Computed values

Y5Sn4 (Pnma), (100) surface
functional: r2SCAN
E_vac − EF: 3.5 eV

Ni3HfGe2(0 0 1) slab (C2/m)
functional: r2SCAN
E_vac − EF: 4.6 eV